DFT results

[r2SCAN meta-GGA] Ti₄CN₃ (space group R-3m): electron-phonon resistivity at 300 K = 18 μΩ cm
[Boltzmann equation in r2SCAN+U, with Pb's mass set to 50.9] PbVO3 (space group P4mm), temperature: 300, mass of: Pb, mass: 50.9 (remark: without scattering by spins): r2SCAN+U Boltzmann-transport lattice thermal conductivity κ_lat at 300 K, averaged over x, y and z, with the mass of one element artificially changed = 12.48 W m-1 K-1, lattice thermal conductivity along the most conductive direction at 300 K from the Boltzmann transport equation (r2SCAN+U, atomic mass of one element changed) = 15.20 W m-1 K-1, smallest principal value of the lattice thermal conductivity tensor at 300 K from the Boltzmann transport equation with r²SCAN+U and a modified mass for one element = 7.04 W m-1 K-1, κL,max/κL,min at 300 K with the mass of one element modified (r²SCAN+U, BTE) = 2.16, average isotopically pure lattice thermal conductivity at 300 K (BTE, r2SCAN+U, atomic mass of one element modified) = 12.50 W m-1 K-1, κ_lat(300 K) along the a axis from the BTE with r2SCAN+U force constants and mass substitution on one element = 15.20 W m-1 K-1